Crystal  Symmetry  Functional  Calculated band-gap energy [eV]
BaPbTi2O6  Amm2  DD-r2SCANH with spin-orbit coupling  3.60
orthorhombic AlBa₃Sb₃  #64  hybrid DFT (HSE06)  0.98